Simulation summary

A neutral In vacancy in Ag2InGaS4 (I-4) (32-atom cell, from the pure elements) was studied in PET-OMat-S+D3(BJ) (machine-learned potential), where its formation energy E_f equals 4.09 eV.

A (110) film of InAs (about 9 Å thick, with P for the outermost As) was studied in HSE06@PBE, where its EA equals 3.99 eV.

Within SevenNet-l3i5 (machine-learned potential), ordered Sn₀.₂₅Si₀.₇₅ (P2/m, #10) is found to have a volume per atom of 23.7 Å³ per atom.

Within DFT-PBE, ordered MgS₀.₇₅Te₀.₂₅ (Pm, #6) is found to have a calculated maximum gap around the Fermi energy of 2.127 eV and a calculated energy of the lowest unoccupied state relative to the highest occupied state of 2.127 eV.

A sheet of SnZnTe2 (R3m) (2 layers) was studied in r2SCAN+rVV10, where its calculated lowest direct bandgap equals 0.768 eV.

A S_C center (next to 3 Nb and 2 Ta) in ordered Ta₀.₅Nb₀.₅C (P-6m2, #187) (1 out of 16) was studied in DFT (LDA) (remark: doubtful), where its substitutional energy equals 0.79 eV.

Within DFT-PBE, a (11-20)-oriented surface of CGa₂O (R3m, #160) (slab thickness = 4.9 Å) is found to have an EA of 4.93 eV.

Within DFT (LDA), a neutral Ge vacancy (next to 3 Ge and 1 Sn) in SnSiGe2 (P3m1) (36-atom cell) is found to have a mean density of states in a window of roughly ±0.4 eV centred on E_F of 0.179 states/eV per atom.